Relaxed structures from a DFT study of P on W's site at the ⟨100⟩ edge dislocation in W (Im-3m)

They can include metastable forms and reference structures, such as a clean host or a free molecule. Learned potentials proposed many of the starting structures, and made any amorphous part.

The defect in the dipole's cell (PW587), relaxed in PBEsol with the first 380 atoms held:
588
Lattice="33.445 0 0 0.0809 31.2054 2.2307 0 0 8.9226" pbc="T T T"
W 15.821 0.064 2.232
W 12.425 0.322 2.232
W 24.232 1.835 2.231
W 20.968 1.888 2.232
W 27.504 1.912 2.231
W 30.802 2.045 2.232
W 17.658 2.068 2.232
W 0.664 2.185 2.232
W 3.999 2.333 2.232
W 14.274 2.309 2.232
W 7.396 2.539 2.232
W 10.779 2.627 2.232
W 22.636 4.068 2.231
W 25.859 4.076 2.231
W 19.402 4.161 2.232
W 29.096 4.163 2.231
W 16.137 4.323 2.232
W 32.348 4.284 2.231
W 2.171 4.414 2.232
W 12.809 4.541 2.233
W 5.481 4.56 2.232
W 8.957 4.834 2.232
W 21.084 6.326 2.231
W 24.266 6.288 2.231
W 27.449 6.329 2.231
W 17.896 6.437 2.232
W 30.641 6.422 2.231
W 0.392 6.541 2.232
W 14.69 6.59 2.232
W 3.595 6.667 2.232
W 11.393 6.681 2.233
W 6.807 6.814 2.232
W 22.718 8.534 2.231
W 25.854 8.534 2.232
W 19.59 8.608 2.232
W 28.993 8.598 2.231
W 16.487 8.743 2.232
W 32.126 8.707 2.232
W 1.792 8.837 2.232
W 13.454 8.913 2.232
W 4.85 8.987 2.232
W 7.802 9.185 2.233
W 10.563 9.183 2.232
W 21.205 10.814 2.231
W 24.3 10.77 2.231
W 27.401 10.803 2.231
W 18.135 10.932 2.232
W 30.495 10.9 2.231
W 0.12 11.032 2.232
W 15.109 11.109 2.232
W 3.159 11.185 2.232
W 12.132 11.34 2.232
W 6.156 11.366 2.233
W 9.147 11.52 2.232
W 22.769 13.034 2.231
W 25.846 13.027 2.231
W 19.71 13.134 2.232
W 28.918 13.105 2.231
W 31.969 13.237 2.232
W 16.683 13.304 2.232
W 13.679 13.516 2.232
W 21.245 15.331 2.231
W 24.306 15.262 2.231
W 27.367 15.314 2.231
W 30.408 15.446 2.232
W 18.22 15.505 2.232
W 15.21 15.702 2.232
W 22.773 17.513 2.232
W 25.827 17.508 2.231
W 28.854 17.647 2.232
W 19.751 17.691 2.232
W 16.747 17.902 2.232
W 24.283 19.686 2.232
W 27.274 19.84 2.231
W 21.297 19.866 2.232
W 18.321 20.097 2.232
W 22.867 22.024 2.232
W 25.628 22.022 2.231
W 19.975 22.294 2.232
W 26.622 24.393 2.232
W 22.036 24.525 2.231
W 18.74 24.617 2.232
W 24.471 26.372 2.232
W 27.949 26.646 2.232
W 20.621 26.665 2.232
W 17.293 26.883 2.232
W 22.651 28.58 2.232
W 26.033 28.667 2.232
W 19.156 28.898 2.232
W 29.43 28.874 2.232
W 15.771 29.138 2.232
W 24.314 30.817 2.231
W 21.004 30.885 2.232
W 27.634 30.936 2.232
W 17.608 31.142 2.232
W 30.98 31.095 2.232
W 14.101 0.205 4.463
W 22.601 1.844 4.462
W 25.863 1.861 4.462
W 19.317 1.969 4.462
W 29.15 1.976 4.462
W 32.454 2.115 4.462
W 15.971 2.182 4.463
W 2.324 2.257 4.463
W 5.684 2.424 4.463
W 12.457 2.529 4.462
W 9.075 2.605 4.463
W 21.022 4.102 4.462
W 24.245 4.059 4.462
W 27.475 4.113 4.462
W 17.77 4.238 4.462
W 30.719 4.221 4.462
W 0.532 4.348 4.462
W 14.488 4.428 4.463
W 3.808 4.481 4.462
W 7.179 4.674 4.463
W 10.594 4.912 4.462
W 22.674 6.297 4.462
W 25.855 6.3 4.462
W 19.489 6.374 4.462
W 29.042 6.37 4.462
W 16.29 6.512 4.463
W 32.237 6.48 4.462
W 1.988 6.603 4.462
W 5.187 6.731 4.463
W 13.061 6.655 4.463
W 8.479 6.904 4.462
W 24.284 8.525 4.462
W 21.151 8.563 4.462
W 27.423 8.559 4.462
W 30.56 8.65 4.462
W 18.032 8.67 4.462
W 0.24 8.77 4.463
W 14.951 8.826 4.463
W 3.329 8.908 4.463
W 11.968 9.009 4.462
W 6.335 9.067 4.464
W 9.197 9.36 4.463
W 22.75 10.782 4.462
W 25.85 10.777 4.462
W 28.95 10.845 4.462
W 19.666 10.865 4.462
W 16.614 11.014 4.463
W 32.033 10.962 4.462
W 1.644 11.107 4.463
W 13.614 11.212 4.463
W 4.661 11.273 4.463
W 7.637 11.475 4.463
W 10.658 11.481 4.463
W 24.307 13.019 4.462
W 21.236 13.073 4.462
W 27.384 13.057 4.462
W 18.192 13.211 4.462
W 30.446 13.166 4.462
W 0.043 13.313 4.463
W 15.179 13.408 4.463
W 12.176 13.619 4.463
W 22.773 15.28 4.462
W 25.84 15.273 4.462
W 19.729 15.409 4.462
W 28.889 15.375 4.462
W 16.715 15.603 4.463
W 24.299 17.484 4.462
W 21.254 17.587 4.462
W 27.344 17.567 4.462
W 18.251 17.799 4.463
W 22.772 19.725 4.462
W 25.793 19.731 4.462
W 28.769 19.934 4.463
W 19.815 19.994 4.463
W 16.815 20.193 4.462
W 24.233 21.846 4.462
W 27.095 22.14 4.462
W 21.462 22.197 4.463
W 18.479 22.38 4.463
W 24.951 24.303 4.463
W 28.242 24.476 4.462
W 20.368 24.551 4.462
W 17.139 24.695 4.463
W 22.834 26.295 4.463
W 26.25 26.533 4.463
W 18.942 26.778 4.462
W 24.354 28.601 4.462
W 20.972 28.678 4.463
W 27.746 28.783 4.462
W 17.459 29.025 4.463
W 22.663 30.819 4.462
W 25.969 30.86 4.463
W 19.329 31.001 4.462
W 29.31 31.017 4.463
W 15.821 0.064 6.694
W 12.425 0.322 6.694
W 24.232 1.835 6.693
W 20.968 1.888 6.693
W 27.504 1.912 6.693
W 30.802 2.045 6.693
W 17.658 2.068 6.693
W 0.664 2.185 6.693
W 3.999 2.333 6.693
W 14.274 2.309 6.694
W 7.396 2.539 6.694
W 10.779 2.627 6.694
W 22.636 4.068 6.693
W 25.859 4.076 6.693
W 19.402 4.161 6.693
W 29.096 4.163 6.693
W 16.137 4.323 6.693
W 32.348 4.284 6.693
W 2.171 4.414 6.693
W 12.809 4.541 6.694
W 5.481 4.56 6.694
W 8.957 4.834 6.694
W 21.084 6.326 6.693
W 24.266 6.288 6.693
W 27.449 6.329 6.693
W 17.896 6.437 6.693
W 30.641 6.422 6.693
W 0.392 6.541 6.693
W 14.69 6.59 6.693
W 3.595 6.667 6.693
W 11.393 6.681 6.694
W 6.807 6.814 6.693
W 22.718 8.534 6.693
W 25.854 8.534 6.693
W 19.59 8.608 6.693
W 28.993 8.598 6.693
W 16.487 8.743 6.693
W 32.126 8.707 6.693
W 1.792 8.837 6.693
W 13.454 8.913 6.693
W 4.85 8.987 6.694
W 7.802 9.185 6.694
W 10.563 9.183 6.694
W 21.205 10.814 6.693
W 24.3 10.77 6.692
W 27.401 10.803 6.693
W 18.135 10.932 6.693
W 30.495 10.9 6.693
W 0.12 11.032 6.693
W 15.109 11.109 6.693
W 3.159 11.185 6.693
W 12.132 11.34 6.693
W 6.156 11.366 6.694
W 9.147 11.52 6.694
W 22.769 13.034 6.693
W 25.846 13.027 6.693
W 19.71 13.134 6.693
W 28.918 13.105 6.693
W 31.969 13.237 6.693
W 16.683 13.304 6.693
W 13.679 13.516 6.694
W 21.245 15.331 6.693
W 24.306 15.262 6.693
W 27.367 15.314 6.692
W 30.408 15.446 6.693
W 18.22 15.505 6.693
W 15.21 15.702 6.693
W 22.773 17.513 6.693
W 25.827 17.508 6.693
W 28.854 17.647 6.693
W 19.751 17.691 6.693
W 16.747 17.902 6.693
W 24.283 19.686 6.693
W 27.274 19.84 6.693
W 21.297 19.866 6.693
W 18.321 20.097 6.693
W 22.867 22.024 6.693
W 25.628 22.022 6.692
W 19.975 22.294 6.693
W 26.622 24.393 6.693
W 22.036 24.525 6.692
W 18.74 24.617 6.693
W 24.471 26.372 6.693
W 27.949 26.646 6.693
W 20.621 26.665 6.693
W 17.293 26.883 6.693
W 22.651 28.58 6.693
W 26.033 28.667 6.693
W 19.156 28.898 6.693
W 29.43 28.874 6.694
W 15.771 29.138 6.694
W 24.314 30.817 6.693
W 21.004 30.885 6.693
W 27.634 30.936 6.693
W 17.608 31.142 6.693
W 30.98 31.095 6.693
W 14.101 0.205 8.925
W 22.601 1.844 8.924
W 25.863 1.861 8.924
W 19.317 1.969 8.924
W 29.15 1.976 8.924
W 32.454 2.115 8.924
W 15.971 2.182 8.924
W 2.324 2.257 8.924
W 5.684 2.424 8.925
W 12.457 2.529 8.924
W 9.075 2.605 8.925
W 21.022 4.102 8.924
W 24.245 4.059 8.924
W 27.475 4.113 8.924
W 17.77 4.238 8.924
W 30.719 4.221 8.924
W 0.532 4.348 8.924
W 14.488 4.428 8.925
W 3.808 4.481 8.924
W 7.179 4.674 8.924
W 10.594 4.912 8.924
W 22.674 6.297 8.924
W 25.855 6.3 8.924
W 19.489 6.374 8.924
W 29.042 6.37 8.923
W 16.29 6.512 8.924
W 32.237 6.48 8.924
W 1.988 6.603 8.924
W 5.187 6.731 8.925
W 13.061 6.655 8.925
W 8.479 6.904 8.924
W 24.284 8.525 8.924
W 21.151 8.563 8.924
W 27.423 8.559 8.924
W 30.56 8.65 8.924
W 18.032 8.67 8.924
W 0.24 8.77 8.924
W 14.951 8.826 8.924
W 3.329 8.908 8.924
W 11.968 9.009 8.924
W 6.335 9.067 8.925
W 9.196 9.36 8.925
W 22.75 10.782 8.924
W 25.85 10.777 8.924
W 28.95 10.845 8.924
W 19.666 10.865 8.924
W 16.614 11.014 8.925
W 32.033 10.962 8.924
W 1.644 11.107 8.925
W 13.614 11.212 8.924
W 4.661 11.273 8.925
W 7.637 11.475 8.925
W 10.658 11.481 8.925
W 24.307 13.019 8.924
W 21.236 13.073 8.924
W 27.384 13.057 8.924
W 18.192 13.211 8.924
W 30.446 13.166 8.924
W 0.043 13.313 8.925
W 15.179 13.408 8.924
W 12.176 13.619 8.925
W 22.773 15.28 8.924
W 25.84 15.273 8.924
W 19.729 15.409 8.924
W 28.889 15.375 8.924
W 16.715 15.603 8.924
W 24.299 17.484 8.923
W 21.254 17.587 8.923
W 27.344 17.567 8.923
W 18.251 17.799 8.923
W 22.772 19.725 8.923
W 25.793 19.731 8.923
W 28.769 19.934 8.923
W 19.815 19.994 8.923
W 16.815 20.193 8.923
W 24.233 21.846 8.923
W 27.095 22.14 8.923
W 21.462 22.197 8.924
W 18.479 22.38 8.923
W 24.951 24.303 8.924
W 28.242 24.476 8.923
W 20.368 24.551 8.923
W 17.139 24.695 8.923
W 22.834 26.295 8.924
W 26.25 26.533 8.923
W 18.942 26.778 8.923
W 24.354 28.601 8.923
W 20.972 28.678 8.924
W 27.746 28.783 8.923
W 17.459 29.025 8.923
W 22.663 30.819 8.923
W 25.969 30.86 8.923
W 19.329 31.001 8.923
W 29.31 31.017 8.923
W 2.45 0.11 2.232
W 5.795 0.267 2.232
W 9.115 0.388 2.233
W 1.558 13.392 2.232
W 4.576 13.561 2.233
W 7.603 13.7 2.233
W 10.657 13.694 2.232
W 33.438 15.605 2.232
W 3.022 15.765 2.236
W 6.063 15.895 2.233
W 9.124 15.949 2.235
W 12.183 15.877 2.232
W 31.874 17.815 2.232
W 1.463 17.974 2.233
W 4.511 18.099 2.23
W 13.717 18.074 2.232
W 7.583 18.179 2.23
W 10.656 18.178 2.233
W 30.272 20.022 2.232
W 33.313 20.175 2.232
W 2.942 20.314 2.234
W 15.293 20.276 2.231
W 6.026 20.393 2.222
W 9.119 20.447 2.236
W 12.22 20.394 2.232
W 28.58 22.219 2.232
W 31.641 22.37 2.233
W 1.306 22.498 2.231
W 16.942 22.464 2.232
W 4.45 22.606 2.243
W 13.836 22.599 2.232
W 7.562 22.674 2.242
W 10.71 22.673 2.231
W 29.837 24.54 2.232
W 33.043 24.665 2.232
W 2.801 24.774 2.234
W 15.531 24.769 2.231
W 5.983 24.882 2.225
W 9.155 24.911 2.233
W 12.341 24.88 2.232
W 31.261 26.792 2.232
W 1.088 26.918 2.233
W 4.335 27.043 2.231
W 14.025 27.045 2.232
W 7.571 27.132 2.231
W 10.789 27.135 2.233
W 32.768 29.02 2.232
W 2.63 29.156 2.235
W 5.925 29.292 2.232
W 12.46 29.318 2.232
W 9.196 29.367 2.235
W 0.783 0.036 4.463
W 4.119 0.188 4.462
W 7.46 0.344 4.462
W 10.766 0.388 4.463
W 3.068 13.476 4.463
W 6.086 13.642 4.463
W 9.13 13.725 4.463
W 31.923 15.523 4.463
W 1.507 15.683 4.463
W 4.541 15.836 4.463
W 13.7 15.797 4.463
W 7.589 15.94 4.463
W 10.655 15.928 4.463
W 30.363 17.733 4.462
W 33.392 17.895 4.463
W 15.236 17.997 4.462
W 2.991 18.052 4.463
W 12.187 18.136 4.463
W 6.045 18.161 4.463
W 9.113 18.202 4.463
W 31.788 20.102 4.462
W 1.398 20.242 4.463
W 13.759 20.343 4.462
W 4.487 20.371 4.463
W 10.676 20.424 4.463
W 7.562 20.451 4.463
W 30.105 22.299 4.463
W 33.203 22.436 4.463
W 15.394 22.537 4.462
W 2.868 22.553 4.463
W 12.265 22.643 4.463
P 6.01 22.667 4.464
W 9.147 22.684 4.462
W 31.445 24.603 4.463
W 1.195 24.725 4.463
W 4.403 24.818 4.464
W 13.937 24.833 4.462
W 7.568 24.898 4.463
W 10.756 24.91 4.463
W 29.623 26.725 4.463
W 32.906 26.857 4.463
W 2.723 26.972 4.463
W 15.658 26.968 4.462
W 5.956 27.083 4.463
W 9.176 27.137 4.463
W 12.401 27.104 4.463
W 31.106 28.949 4.462
W 0.977 29.09 4.463
W 4.282 29.225 4.463
W 14.112 29.237 4.463
W 7.565 29.341 4.463
W 10.828 29.363 4.463
W 32.649 31.169 4.462
W 2.451 0.109 6.693
W 5.795 0.268 6.694
W 9.114 0.387 6.694
W 1.558 13.392 6.694
W 4.576 13.561 6.693
W 7.603 13.7 6.694
W 10.657 13.694 6.694
W 33.438 15.605 6.694
W 3.022 15.765 6.691
W 6.063 15.895 6.694
W 9.124 15.949 6.691
W 12.183 15.877 6.693
W 31.874 17.815 6.693
W 1.463 17.973 6.693
W 4.511 18.1 6.697
W 13.717 18.074 6.693
W 7.583 18.179 6.696
W 10.656 18.178 6.693
W 30.272 20.022 6.693
W 33.313 20.175 6.693
W 2.942 20.314 6.692
W 15.292 20.276 6.693
W 6.026 20.392 6.704
W 9.119 20.447 6.69
W 12.22 20.394 6.693
W 28.58 22.22 6.693
W 31.641 22.37 6.693
W 1.305 22.498 6.695
W 16.942 22.464 6.693
W 4.45 22.606 6.683
W 13.836 22.599 6.692
W 7.561 22.673 6.682
W 10.709 22.673 6.694
W 29.837 24.54 6.694
W 33.043 24.665 6.694
W 2.8 24.774 6.692
W 15.531 24.769 6.693
W 5.983 24.882 6.701
W 9.155 24.911 6.692
W 12.341 24.88 6.693
W 31.261 26.792 6.694
W 1.088 26.918 6.693
W 4.335 27.043 6.694
W 14.025 27.045 6.693
W 7.571 27.132 6.695
W 10.789 27.135 6.693
W 32.768 29.02 6.693
W 2.63 29.156 6.691
W 5.925 29.293 6.694
W 12.46 29.318 6.693
W 9.196 29.367 6.691
W 0.783 0.036 8.923
W 4.119 0.188 8.924
W 7.46 0.344 8.925
W 10.766 0.388 8.924
W 3.069 13.477 8.924
W 6.086 13.64 8.925
W 9.13 13.725 8.925
W 31.924 15.524 8.924
W 1.508 15.684 8.924
W 4.541 15.834 8.924
W 13.699 15.799 8.924
W 7.589 15.938 8.925
W 10.656 15.929 8.924
W 30.363 17.732 8.924
W 33.389 17.897 8.924
W 2.983 18.041 8.924
W 15.237 17.996 8.924
W 12.19 18.137 8.924
W 6.045 18.161 8.925
W 9.123 18.19 8.924
W 31.788 20.101 8.924
W 1.403 20.247 8.924
W 13.76 20.343 8.924
W 4.477 20.359 8.924
W 7.58 20.427 8.924
W 10.671 20.429 8.924
W 30.104 22.299 8.924
W 33.201 22.436 8.924
W 15.395 22.537 8.924
W 2.886 22.556 8.924
W 6.007 22.645 8.924
W 12.267 22.644 8.924
W 9.128 22.682 8.924
W 31.445 24.602 8.924
W 1.202 24.723 8.924
W 4.387 24.836 8.924
W 13.937 24.832 8.923
W 7.575 24.906 8.924
W 10.748 24.907 8.924
W 29.622 26.726 8.924
W 32.903 26.855 8.924
W 2.712 26.982 8.924
W 15.658 26.969 8.924
W 5.955 27.08 8.924
W 9.184 27.145 8.924
W 12.404 27.102 8.924
W 31.107 28.949 8.924
W 0.977 29.09 8.924
W 4.282 29.226 8.924
W 14.111 29.237 8.924
W 7.565 29.342 8.924
W 10.827 29.362 8.924
W 32.648 31.169 8.924

The defect in the perfect supercell (PW251), relaxed in PBEsol with the first 46 atoms held:
252
Lattice="22.0824 0 0 11.0412 20.0759 0 0 0 8.9226" pbc="T T T"
W 11.041 2.231 0
W 11.041 6.692 0
W 9.464 8.923 0
W 12.619 8.923 0
W 17.35 11.153 0
W 20.505 11.153 0
W 23.66 11.153 0
W 26.814 11.153 0
W 22.082 13.384 0
W 22.082 17.845 0
W 11.041 0 2.231
W 11.041 4.461 2.231
W 9.464 6.692 2.231
W 12.619 6.692 2.231
W 7.887 8.923 2.231
W 11.041 8.923 2.231
W 14.196 8.923 2.231
W 18.928 11.153 2.231
W 22.082 11.153 2.231
W 25.237 11.153 2.231
W 20.505 13.384 2.231
W 23.66 13.384 2.231
W 22.082 15.615 2.231
W 11.041 2.231 4.461
W 11.041 6.692 4.461
W 9.464 8.923 4.461
W 12.619 8.923 4.461
W 17.35 11.153 4.461
W 20.505 11.153 4.461
W 23.66 11.153 4.461
W 26.814 11.153 4.461
W 22.082 13.384 4.461
W 22.082 17.845 4.461
W 11.041 0 6.692
W 11.041 4.461 6.692
W 9.464 6.692 6.692
W 12.619 6.692 6.692
W 7.887 8.923 6.692
W 11.041 8.923 6.692
W 14.196 8.923 6.692
W 18.928 11.153 6.692
W 22.082 11.153 6.692
W 25.237 11.153 6.692
W 20.505 13.384 6.692
W 23.66 13.384 6.692
W 22.082 15.615 6.692
P -0.001 0 -0.001
W 6.299 0 0
W 9.461 0 0
W 12.621 0 0
W 15.783 0 0
W 18.918 0.003 -0.001
W 1.565 2.214 0.001
W 4.732 2.231 0
W 7.883 2.229 0
W 14.199 2.23 -0.001
W 17.35 2.231 -0.001
W 3.146 4.447 0
W 18.937 4.448 0
W 22.082 4.449 0
W 6.303 4.46 0
W 9.463 4.461 0
W 12.62 4.461 0
W 15.779 4.461 0
W 4.731 6.691 0.001
W 7.887 6.692 0
W 14.196 6.692 0
W 17.352 6.691 0
W 20.506 6.686 0
W 23.657 6.686 0
W 6.308 8.92 0
W 15.775 8.921 0
W 18.928 8.921 0
W 22.082 8.919 0
W 25.237 8.92 0
W 7.886 11.155 -0.001
W 11.042 11.157 -0.001
W 14.196 11.154 0
W 9.466 13.389 -0.001
W 15.772 13.383 0
W 18.927 13.383 0
W 25.236 13.383 0
W 17.344 15.614 0
W 20.503 15.615 0
W 23.661 15.615 0
W 15.774 17.844 -0.001
W 18.925 17.845 0
W 25.24 17.846 0
W 12.612 17.856 0
W 1.564 -0.001 2.217
W 4.731 0 2.231
W 7.883 0 2.228
W 14.198 0 2.231
W 17.351 -0.001 2.232
W 20.519 0 2.216
W 3.145 2.221 2.228
W 6.306 2.23 2.231
W 9.462 2.23 2.231
W 12.62 2.231 2.231
W 15.776 2.229 2.23
W 18.937 2.221 2.228
W 22.081 2.238 2.237
W 4.728 4.456 2.231
W 7.885 4.461 2.23
W 14.197 4.461 2.23
W 17.355 4.457 2.23
W 20.505 4.46 2.233
W 23.661 4.461 2.233
W 6.308 6.691 2.231
W 15.775 6.691 2.231
W 18.928 6.686 2.228
W 22.082 6.689 2.231
W 25.236 6.687 2.227
W 17.351 8.922 2.231
W 20.505 8.921 2.23
W 23.659 8.92 2.23
W 26.814 8.923 2.231
W 6.309 11.152 2.23
W 9.464 11.155 2.23
W 12.619 11.155 2.23
W 15.773 11.152 2.232
W 7.887 13.389 2.227
W 11.042 13.387 2.23
W 14.195 13.389 2.227
W 17.349 13.384 2.231
W 26.816 13.385 2.23
W 9.464 15.615 2.231
W 12.619 15.614 2.232
W 15.769 15.619 2.229
W 18.926 15.615 2.23
W 25.238 15.615 2.23
W 28.395 15.618 2.229
W 11.044 17.838 2.235
W 17.347 17.845 2.23
W 20.503 17.846 2.231
W 23.661 17.845 2.231
W 26.818 17.846 2.23
W 14.187 17.854 2.227
W 29.979 17.854 2.228
W 0 -0.001 4.46
W 3.138 0 4.461
W 6.299 -0.001 4.461
W 9.462 -0.001 4.461
W 12.62 0 4.461
W 15.784 0 4.461
W 18.944 -0.001 4.46
W 1.577 2.231 4.461
W 4.724 2.227 4.461
W 7.884 2.229 4.461
W 14.198 2.23 4.461
W 17.358 2.227 4.461
W 20.505 2.229 4.46
W 22.082 4.448 4.462
W 3.154 4.458 4.462
W 6.305 4.458 4.462
W 9.463 4.461 4.461
W 12.619 4.461 4.461
W 15.777 4.458 4.461
W 18.928 4.458 4.461
W 4.731 6.691 4.461
W 7.886 6.691 4.461
W 14.197 6.691 4.461
W 17.351 6.69 4.461
W 20.506 6.688 4.461
W 23.659 6.687 4.462
W 6.309 8.921 4.461
W 15.774 8.92 4.461
W 18.928 8.92 4.461
W 22.082 8.921 4.461
W 25.236 8.92 4.462
W 7.887 11.155 4.461
W 11.042 11.155 4.461
W 14.196 11.155 4.461
W 9.464 13.388 4.46
W 12.618 13.387 4.461
W 15.773 13.385 4.461
W 18.927 13.384 4.461
W 25.238 13.384 4.461
W 28.392 13.384 4.461
W 11.042 15.627 4.46
W 14.195 15.617 4.46
W 17.346 15.617 4.461
W 20.504 15.615 4.461
W 23.661 15.615 4.461
W 26.818 15.617 4.46
W 29.97 15.617 4.46
W 12.619 17.846 4.46
W 15.765 17.849 4.461
W 18.925 17.846 4.461
W 25.239 17.846 4.461
W 28.399 17.848 4.46
W 31.546 17.844 4.46
W 1.564 -0.001 6.704
W 4.731 0 6.689
W 7.884 0 6.692
W 14.199 0 6.694
W 17.351 -0.001 6.69
W 20.518 0 6.702
W 3.144 2.221 6.693
W 6.306 2.229 6.692
W 9.462 2.23 6.692
W 12.62 2.23 6.692
W 15.777 2.23 6.692
W 18.937 2.22 6.694
W 22.08 2.236 6.686
W 4.728 4.457 6.692
W 7.885 4.461 6.692
W 14.198 4.461 6.692
W 17.355 4.456 6.692
W 20.505 4.461 6.689
W 23.66 4.46 6.691
W 6.308 6.69 6.692
W 15.775 6.691 6.692
W 18.928 6.686 6.695
W 22.082 6.689 6.692
W 25.236 6.686 6.695
W 17.351 8.923 6.691
W 20.505 8.92 6.692
W 23.66 8.921 6.692
W 26.814 8.923 6.692
W 6.309 11.151 6.692
W 9.464 11.155 6.692
W 12.619 11.155 6.692
W 15.773 11.152 6.692
W 7.887 13.389 6.695
W 11.041 13.387 6.691
W 14.195 13.389 6.694
W 17.349 13.384 6.692
W 26.815 13.384 6.692
W 9.463 15.614 6.688
W 12.618 15.615 6.688
W 15.769 15.618 6.692
W 18.926 15.615 6.692
W 25.238 15.615 6.692
W 28.395 15.619 6.691
W 11.042 17.838 6.685
W 17.347 17.846 6.692
W 20.504 17.845 6.692
W 23.661 17.846 6.692
W 26.818 17.846 6.691
W 14.187 17.854 6.692
W 29.979 17.854 6.693
W 20.512 2.218 8.922
W 12.617 13.389 8.921
W 28.392 13.384 8.921
W 11.042 15.626 8.921
W 14.187 15.627 8.922
W 26.82 15.615 8.922
W 29.977 15.628 8.921
W 28.392 17.844 8.921
W 31.558 17.861 8.919
W 14.205 20.072 8.921
